{"formula": "monoclinic CrO(PO₄)", "sg": "Cc", "xc": "r2SCAN+U", "net spin moment [μB/atom]": 0.0}